Simulation summary

the gas-phase dissociation CuCl(PH3) → Cu(PH3) + Cl by ωB97M-V//ωB97X-D3(BJ) (remark: not checked against measurements) → 0 K bond dissociation energy 5.01 eV
amorphous oxide of Ga and Zn in the atomic ratio 1:5, O atom (bonded to 3 Zn; 2.77 Å from the defect) at interstitial H (charge +1; as a hydroxyl; nearest metals Zn at 2.3 Å, Zn at 2.4 Å, Zn at 2.5 Å, Zn at 2.7 Å and Zn at 3.0 Å) by HSE06 on r²SCAN geometries (remark: such values missed their lab check; a learned potential made the glass) → ¹⁷O quadrupolar coupling constant C_Q 3.06 MHz
SiH3CH3 adsorbed on Mo(110) by optB88-vdW//rev-vdW-DF2 (remark: the same calculation in rev-vdW-DF2 missed its lab check; some starts fell apart, so it may be short-lived) → adsorption energy ΔE_ads (exothermic negative) -1.88 eV, E_form (ref. CH4(g), SiH4(g), H2(g)) -1.64 eV
amorphous Si3N4 with 4.3×10¹⁴ cm⁻² NH2 and 4.3×10¹⁴ cm⁻² NH, reaction N-H* + Hf(NMe2)4 → N-Hf(NMe2)3* + HNMe2 (Hf(NMe2)4 = tetrakis(dimethylamido)hafnium) at a full inhibitor layer of butanoic acid (bound by nPrCOOH + NH2* → C4H7O2* + NH3; 4.3 per nm²), less one molecule per cell,, 1.16 nm² cell by optB88-vdW//r²SCAN+rVV10 (remark: not checked against measurements; its edge-sharing tetrahedra may be unusually reactive; one patch of a glass that a learned potential made; the separated products may be too high; the slab has a lower form) → ΔE_rxn (separated reactants → separated products) 0.93 eV